compound & symmetry & theory & heat of formation [eV atom⁻¹] \\
\hline
CrPd6Pt & P4/mmm & DFT (r2SCAN) & -0.1 \\
TaCoNi4 & P6/mmm & DFT (r2SCAN) & -0.1 \\
La2Se5 & Cmcm & r2SCAN+rVV10 & -1.7 \\
Mn6O11F & P1 & r2SCAN+U & -1.9 \\
HfTaMoIr & F-43m & DFT (r2SCAN) & -0.6 \\
RaSrY4O8 & Pmc21 & DFT (r2SCAN) & -3.6 \\
Ru2MnSi & P4/mmm & DFT (r2SCAN) & -0.5 \\
ordered MgGa0.5Al0.5 & P21/m & DFT (r2SCAN) & -0.1 \\
Mn(H2PO4)2·4H2O & P-1 & r2SCAN+U+rVV10 & -1.5 \\
Mg12In3Bi & P4/mmm & DFT (r2SCAN) & -0.1 \\
PrPdSn & P-62m & DFT (r2SCAN) & -1.0 \\
Y2Rh4Ge3Sb & P-4m2 & DFT (r2SCAN) & -0.9 \\